MoWPt4Si6 (Pm), -3% biaxial strain in the (001) plane by PET-OMAD-S (machine-learned potential) -> volume per atom 14.1 A^3/atom
Ga1 Lu1 O1 Sc6 (F4̄3m, #216) by r2SCAN -> volume per atom 20.9 A^3/atom